Calculated properties

Compound & Case & Method & Remark & Isotropic hyperfine coupling constant of ¹⁷⁷Hf [MHz] & Axial part (A∥ − A_iso)/2 of the ¹⁷⁷Hf hyperfine tensor [MHz] \\
\hline
m-HfO2 & S-vacancy pair (S_O–V_Hf), charge -1, spin 1/2, on the O site with 3 Hf at a mean 2.08 Å, about C1 symmetry, nucleus: Hf with 7 O at 1.98 to 2.24 Å, 3.82 Å from the atom with the most spin & r²SCAN on HSE06 geometries & this charge is never the stable one; the isotropic part lacks core polarization & -3.54 & 0.75 \\